Calculated properties

PBEsol + transition-state theory with r2SCAN vibrations gives the Ni adatom on Si-terminated fluorite NiSi2(311) (ideal cut, lowest-energy termination) (remark: the same calculation in r2SCAN missed its lab check on pure metals' adatoms; its lowest form is Ni on Si's site plus Si adatom; a lower path may exist; a lower form of the defect may exist; this ideal face wouldn't be stable in equilibrium) a log10 of the defect diffusivity along [0-11] in cm²/s at 300 °C of -8.4.

PBEsol + transition-state theory with r2SCAN vibrations predicts that complex of one Rh atom on an Al site and one Al vacancy in cubic RhAl (Pm-3m) (remark: the same calculation in r2SCAN missed its lab check on diffusion in compounds) has a lg D of the migrating defect, D in cm² s⁻¹, 300 °C of -20.2.

PBEsol + transition-state theory with r2SCAN vibrations predicts that complex of one W atom on an Si site and one Si vacancy in tetragonal W5Si3 (I4/mcm) (remark: the same calculation in r2SCAN missed its lab check on diffusion in compounds; a lower path may exist) has a log10(D_defect,c / cm² s⁻¹) at 300 °C of -33.2.

PBEsol + transition-state theory with r2SCAN vibrations gives lutetium–silicon divacancy in orthorhombic LuSi (Cmcm) (remark: the same calculation in r2SCAN missed its lab check on diffusion in compounds; a lower path may exist) a log10(D_defect,a / cm² s⁻¹) at 300 °C of -15.8.

PBEsol + transition-state theory with r2SCAN vibrations gives Rh-Si divacancy in RhSi (Pnma) (remark: the same calculation in r2SCAN missed its lab check on diffusion in compounds; a lower path may exist) a log10 of the defect diffusion coefficient along the b axis in cm²/s at 300 °C of -13.7.

RPBE + transition-state theory with r2SCAN vibrations predicts that a single Cu vacancy on CuAl(001) (C2/m phase, Al/Cu termination) (ideal cut, lowest-energy termination, cell with β = 125°) (remark: the same calculation in r2SCAN missed its lab check on pure metals' adatoms; a lower path may exist) has a log10 of the defect diffusion coefficient in cm²/s at 300 °C perpendicular to [0-10] of -13.1, a log10 of the mass-transfer surface diffusivity δs·Ds in cm^3/s across [0-10] at 100 °C, stoichiometric composition of -30.6, a log10 of the mass-transfer surface diffusivity δs·Ds in cm^3/s across [0-10] at 300 °C, stoichiometric composition of -22.6 and a log10 of the mass-transfer surface diffusivity δs·Ds in cm^3/s across [0-10] at 400 °C, stoichiometric composition of -20.4.

RPBE + transition-state theory with r2SCAN vibrations gives complex of one Mo atom on an Al site and one Al vacancy in monoclinic Al8Mo3 (C2/m) (cell with β = 101°) (remark: the same calculation in r2SCAN missed its lab check on diffusion in compounds; a lower path may exist; the path runs obliquely to this direction) a log10(D_defect,c / cm² s⁻¹) at 300 °C of -21.0.

PBEsol + transition-state theory with r2SCAN vibrations gives Si vacancy in Mo3Si (Pm-3n) (remark: the same calculation in r2SCAN missed its lab check on diffusion in compounds; an unusually large prefactor, for which the harmonic approximation is untested) a lg D of the migrating defect, D in cm² s⁻¹, 300 °C of -37.5.

RPBE + transition-state theory with r2SCAN vibrations predicts that Zr on Al's site paired with one Al vacancy in Al3Zr (Pm-3m) (remark: the same calculation in r2SCAN missed its lab check on diffusion in compounds) has a lg D of the migrating defect, D in cm² s⁻¹, 300 °C of -11.5.

r2SCAN + transition-state theory with r2SCAN vibrations predicts that the V_Si defect in tetragonal LaSi2 (I41/amd) (remark: this method missed its lab check on diffusion in compounds) has a log10 of the defect diffusivity in the basal plane in cm²/s at 300 °C of -7.3.

r2SCAN + transition-state theory with r2SCAN vibrations gives the Zr adatom on Si/Zr-terminated CrB-type ZrSi(111) (ideal cut, lowest-energy termination) (remark: this method missed its lab check on pure metals' adatoms; uses lower magnetic states in which it wasn't relaxed; the path runs obliquely to this direction) a log10 of the defect diffusivity along [1-10] in cm²/s at 300 °C of -9.0, a lg(δD) for surface mass transport parallel to [1-10], δD in cm³/s, T = 100 °C, stoichiometric crystal of -57.4, a lg(δD) for surface mass transport parallel to [1-10], δD in cm³/s, T = 300 °C, stoichiometric crystal of -40.8 and a lg(δD) for surface mass transport parallel to [1-10], δD in cm³/s, T = 400 °C, stoichiometric crystal of -36.2.

RPBE + transition-state theory with r2SCAN vibrations gives the Al adatom on Al/Cu-terminated θ-CuAl2(101) (top atoms shifted to the lowest form found in the cut's own cell) (remark: the same calculation in r2SCAN missed its lab check on pure metals' adatoms; this form of the face wouldn't be stable in equilibrium; the path runs obliquely to this direction) a log10 of the defect diffusivity along [-1-11] in cm²/s at 300 °C of -5.8, a lg(δD) for surface mass transport parallel to [-1-11], δD in cm³/s, T = 100 °C, stoichiometric crystal of -23.2, a lg(δD) for surface mass transport parallel to [-1-11], δD in cm³/s, T = 300 °C, stoichiometric crystal of -18.0 and a lg(δD) for surface mass transport parallel to [-1-11], δD in cm³/s, T = 400 °C, stoichiometric crystal of -16.5.

RPBE + transition-state theory with r2SCAN vibrations gives complex of one Al atom on an Hf site and one Hf vacancy in orthorhombic HfAl (Cmcm) (remark: the same calculation in r2SCAN missed its lab check on diffusion in compounds; its lowest form is Al vacancy plus 2 × Al on Hf's site; a lower path may exist) a log10(D_defect,a / cm² s⁻¹) at 300 °C of -17.9.

r2SCAN + transition-state theory with r2SCAN vibrations predicts that the V_Y defect in orthorhombic YSi (Cmcm) (remark: this method missed its lab check on diffusion in compounds) has a log10(D_defect,c / cm² s⁻¹) at 300 °C of -20.5.

RPBE + transition-state theory with r2SCAN vibrations predicts that the Al adatom on Al/Cu-terminated D513 Cu2Al3(11-20) (ideal cut) (remark: the same calculation in r2SCAN missed its lab check on pure metals' adatoms; this ideal face wouldn't be stable in equilibrium) has a log10 of the defect diffusion coefficient in cm²/s at 300 °C perpendicular to [001] of -11.7.

RPBE + transition-state theory with r2SCAN vibrations predicts that an adsorbed tantalum atom on the Si/Ta-terminated (11-20) facet of TaSi2 in the C40 structure (ideal cut, lowest-energy termination) (remark: the same calculation in r2SCAN missed its lab check on pure metals' adatoms; a lower path may exist; this ideal face wouldn't be stable in equilibrium) has a log10 of the defect diffusivity along [001] in cm²/s at 300 °C of -31.3, a lg(δD) for surface mass transport parallel to [001], δD in cm³/s, T = 100 °C, stoichiometric crystal of -67.3, a lg(δD) for surface mass transport parallel to [001], δD in cm³/s, T = 300 °C, stoichiometric crystal of -47.1 and a lg(δD) for surface mass transport parallel to [001], δD in cm³/s, T = 400 °C, stoichiometric crystal of -41.5.

PBEsol + transition-state theory with r2SCAN vibrations predicts that the surface vacancy on fcc Cu(111) (ideal cut) (remark: the same calculation in r2SCAN missed its lab check on pure metals' adatoms) has a log10 D of the defect itself, not weighted by its concentration, in cm²/s at 300 °C of -8.8, a log10[δs Ds (cm³/s)] at T = 100 °C of -32.1, a log10[δs Ds (cm³/s)] at T = 300 °C of -24.2 and a log10[δs Ds (cm³/s)] at T = 400 °C of -22.0.

PBEsol + transition-state theory with r2SCAN vibrations gives the V_Si defect in orthorhombic TiSi (Pnma) (remark: the same calculation in r2SCAN missed its lab check on diffusion in compounds) a log10(D_defect,c / cm² s⁻¹) at 300 °C of -25.6.

PBEsol + transition-state theory with r2SCAN vibrations gives a single aluminum atom adsorbed on the Al-terminated (112) facet of Al3Hf in the D022 phase (top atoms shifted to the lowest form found in the cut's own cell) (remark: the same calculation in r2SCAN missed its lab check on pure metals' adatoms) a log10 of the defect diffusion coefficient in cm²/s at 300 °C perpendicular to [11-1] of -7.9, a log10 of the mass-transfer surface diffusivity δs·Ds in cm^3/s across [11-1] at 100 °C, stoichiometric composition of -26.3, a log10 of the mass-transfer surface diffusivity δs·Ds in cm^3/s across [11-1] at 300 °C, stoichiometric composition of -20.2 and a log10 of the mass-transfer surface diffusivity δs·Ds in cm^3/s across [11-1] at 400 °C, stoichiometric composition of -18.5.

RPBE + transition-state theory with r2SCAN vibrations predicts that the Sc vacancy defect on the CrB-type ScSi(001) surface terminated by both Sc and Si atoms (ideal cut) (remark: the same calculation in r2SCAN missed its lab check on pure metals' adatoms; a lower path may exist) has a log10 of the defect diffusivity along [100] in cm²/s at 300 °C of -14.9, a lg(δD) for surface mass transport parallel to [100], δD in cm³/s, T = 100 °C, stoichiometric crystal of -43.0, a lg(δD) for surface mass transport parallel to [100], δD in cm³/s, T = 300 °C, stoichiometric crystal of -31.3 and a lg(δD) for surface mass transport parallel to [100], δD in cm³/s, T = 400 °C, stoichiometric crystal of -28.1.

RPBE + transition-state theory with r2SCAN vibrations gives the Ni adatom on Al-terminated D513 Ni2Al3(10-10) (ideal cut, lowest-energy termination) (remark: the same calculation in r2SCAN missed its lab check on pure metals' adatoms; a lower form of the defect may exist) a log10 of the defect diffusion coefficient in cm²/s at 300 °C perpendicular to [010] of -11.4, a log10 of the mass-transfer surface diffusivity δs·Ds in cm^3/s across [010] at 100 °C, stoichiometric composition of -35.7, a log10 of the mass-transfer surface diffusivity δs·Ds in cm^3/s across [010] at 300 °C, stoichiometric composition of -26.5 and a log10 of the mass-transfer surface diffusivity δs·Ds in cm^3/s across [010] at 400 °C, stoichiometric composition of -23.9.

PBEsol + transition-state theory with r2SCAN vibrations gives a single Pt adatom on the Si-terminated I4/mmm Pt2Si(110) surface (ideal cut, lowest-energy termination) (remark: the same calculation in r2SCAN missed its lab check on pure metals' adatoms; the barrier is too low for transition-state theory) a log10 of the defect diffusivity along [-110] in cm²/s at 300 °C of -4.3, a lg(δD) for surface mass transport parallel to [-110], δD in cm³/s, T = 100 °C, stoichiometric crystal of -22.4, a lg(δD) for surface mass transport parallel to [-110], δD in cm³/s, T = 300 °C, stoichiometric crystal of -18.3 and a lg(δD) for surface mass transport parallel to [-110], δD in cm³/s, T = 400 °C, stoichiometric crystal of -17.2.

PBEsol + transition-state theory with r2SCAN vibrations gives the Al_i defect in cubic Zr3Al (Pm-3m) (remark: the same calculation in r2SCAN missed its lab check on diffusion in compounds; the barrier is too low for transition-state theory) a lg D of the migrating defect, D in cm² s⁻¹, 300 °C of -3.8.

RPBE + transition-state theory with r2SCAN vibrations predicts that Si(ads) on the MnP-type NiSi(010) surface (Ni/Si termination) (ideal cut) (remark: the same calculation in r2SCAN missed its lab check on pure metals' adatoms; its lowest form is Si on Ni's site plus Ni adatom; this ideal face wouldn't be stable in equilibrium) has a log10 of the defect diffusivity along [100] in cm²/s at 300 °C of -7.2.